rev-vdW-DF2 predicts that the band of the O-H stretch of OH bonded to Al and Si (mixed with the O-H stretch of weakly hydrogen-bonded OH bonded to Si; one mode per cell) at the reacting site after the step O-SiMe3* + Al2Me6 → O-Al2Me5* + SiMe4 (earlier: SiMe3(NMe2) binds at O-H and loses NMe2 as HNMe2) on (101) surface of α-cristobalite SiO2 with 4.9 Q³ silanols/nm² (1.6 nm² per periodic cell) (remark: not checked against measurements; the product may have lower forms) has an IR intensity per cell with the field normal to the surface of 5.9 km/mol.

PBEsol predicts that the band of the rock of AsH2 bonded to Ge (one mode per cell) at the reacting site after the step AsH3(g) → AsH2* + H* (at the two atoms of one dimer (bare Ge and bare Ge)) on clean Si(001)-2×1, with its top two layers of Ge (2.4 nm² per periodic cell) (remark: not checked against measurements; the product may have lower forms; rough, from few k-points) has an absolute IR intensity A per cell (E ∥ surface, both directions summed) of 89 km/mol.